With hybrid DFT (HSE06), we obtain for K2SI3Br3 (space group Fmm2) (+0.8% biaxial strain in the (001) plane) (remark: doubtful) a directionally averaged hole effective mass (harmonic mean) of 0.843 m_e.

With LDA+SOC, we obtain for Sc3Hf2TaIr6 (space group Cmmm, No. 65) a density of states within about 0.4 eV of the Fermi energy of 0.620 states/eV per atom.

Calculations on NaAlS2 (space group P-3m1, No. 164) with hybrid DFT (HSE06) yield a lowest zone-center optical phonon frequency (negative if imaginary) of 130.4 cm^-1.

Calculations on Nb2Ru (space group P-3m1, No. 164) with hybrid DFT (HSE06) yield a lowest zone-center optical phonon frequency (negative if imaginary) of 183.7 cm^-1.

With DFT (PBEsol), we obtain for Si3ZrO8 (space group P-42m, No. 111) a lowest zone-center optical phonon frequency (negative if imaginary) of -184.7 cm^-1, an average ε∞ of 4.058, a polarization-averaged long-wavelength refractive index of 2.014 and a birefringence (ne − no) of -0.030.

With DFT (LDA), we obtain for BaAg4Sn (space group F-43m, No. 216) a calculated energy band gap of 0.0 eV.

With DD-r²SCANH, we obtain for K2Li4SbAs (space group Pmm2, No. 25) (+0.75% isotropic strain within the (001) plane) a calculated lowest direct bandgap of 1.788 eV and a median optical transition energy of 4.642 eV.

Calculations on CuAg3Zn2Si2S8 (space group P1, No. 1) (-1% [010] uniaxial strain) with B1WC yield a calculated energy band gap of 2.4 eV.

Calculations on Hg3PbS2Se2 (space group Cmm2, No. 35) with HSE06+BSE yield a median optical transition energy of 3.292 eV.

With r²SCAN+D3(BJ), we obtain for C8H5FN4 (space group P-1, No. 2) (under 3 GPa) a calculated lowest direct bandgap of 2.851 eV.

Calculations on Fe2P-type palladium silicide (+1.5% [11-20] uniaxial strain, lateral dimensions fixed) with hybrid DFT (HSE06) yield a density of states within about 0.2 eV of the Fermi energy of 0.165 states/eV per atom, an energy difference ΔE with respect to the unstrained lattice of 2.411 meV per atom and a σ (uniaxial, tension positive) of 3.591 GPa.

Calculations on Zr3AlC (space group Pm-3m) with N12 yield a density of states within about 0.2 eV of the Fermi energy of 0.420 states/eV per atom.

With DFT (r2SCAN), we obtain for VTi2Si3C6 (space group P3m1, No. 156) (under 4 GPa) a relative change in volume ΔV/V0 of -1.937 %.

With DFT (r2SCAN), we obtain for MgZnO2 (space group C2/m) (-1.5% biaxial strain in the (001) plane) a volume of 9 Å^3/atom.

Calculations on Ti2Mo2C3N (space group R-3m, No. 166) with DFT (r2SCAN) yield a ΔEf of -0.8 eV/atom.

With r²SCAN0, we obtain for CaH2 (calcium hydride) (space group Fm-3m, No. 225) (+1% isotropic strain within the (001) plane) a calculated energy band gap of 2.0 eV.

Calculations on VO2 (vanadium dioxide) (space group Pbcn, No. 60) with r²SCAN+SOC yield a net spin moment of 0.3 Bohr magnetons per atom.

Calculations on Kr (space group Im-3m) with rVV10 yield a total energy relative to the hexagonal close-packed (A3) phase of 7.15 meV per atom.

Calculations on Ta2HfSiC4 (space group P3m1) (on the lattice of Ta2TiSiC4) with DFT (PBEsol) yield a bulk elastic modulus of 229 GPa.

Calculations on Ba2IrRhNb2F2 (space group P-4m2, No. 115) with PET-MAD-S 1.6 (machine-learned potential) yield a lowest zone-center optical phonon frequency (negative if imaginary) of -123.7 cm^-1.

With DFT (r2SCAN), we obtain for B2 CoFe (space group Pm-3m, No. 221) (+4.5% isotropic strain within the (110) plane) a density of states within about 0.2 eV of the Fermi energy of 0.302 states/eV per atom, an average vF of 6.965 10⁵ m/s, a spin polarisation of the electronic states near the Fermi level of -14.10 %, a largest local spin magnetic moment μ_spin of 3.149 μB, an orbital contribution to the magnetic moment of the most magnetic element of 0.046 μB and an energy difference ΔE with respect to the unstrained lattice of 52.98 meV per atom. In the lab, unstrained CoFe (Pm-3m) shows an ordered moment of 2.8 μB (for Fe, ordered alloy, approximate, neutron diffraction and magnetization).

Calculations on La4Al3Cd (space group C2/m, No. 12) with PET-OMAD-S (machine-learned potential) yield a volume of 26 Å^3/atom.

Calculations on FeIr3Ni2 (space group Cmmm) (on the lattice of FeCo3Ni2) with SevenNet-0 (machine-learned potential) yield a bulk elastic modulus of 548 GPa.

Calculations on RbNaAg2Te2 (space group P-3m1) with hybrid DFT (HSE06) yield a ρ_calc of 5.285 g/cm³, a mean nearest-neighbour distance of 3.032 Å, a unit-cell edge length a of 4.807 Å and an average Na-site bond length (12 nearest neighbors) of 3.332 Å.

Calculations on NbSn (space group R-3m, No. 166) with DFT (PBEsol) yield a volume of 20 Å^3/atom.

With HSE06+D3(BJ), we obtain for NbPt3S8 (space group P-3m1, No. 164) a calculated energy band gap of 0.0 eV.

With hybrid DFT (HSE06), we obtain for AuZnAs (space group P-42m, No. 111) (remark: doubtful: it includes the strain energy of another functional's geometry) a total energy with respect to the F-43m-ordered phase of 36.76 meV per atom.

With rev-vdW-DF2, we obtain for NaH2I (space group P21/m) a lowest zone-center optical phonon frequency (negative if imaginary) of -69.64 cm^-1.

With DFT (PBEsol), we obtain for BaMoPO6 (space group P312, No. 149) a net spin moment of 0.1 Bohr magnetons per atom.

With DFT (PBEsol), we obtain for Sc4NiPt2Co (space group R-3m, No. 166) a volume of 16 Å^3/atom.

Calculations on TaAgCu (space group P4/nmm) with DFT (PBEsol) yield a volume of 15 Å^3/atom.

With PET-OMat-S (machine-learned potential), we obtain for Rh2CoPb (space group I4/mmm, No. 139) a lowest zone-center optical phonon frequency (negative if imaginary) of 123.5 cm^-1.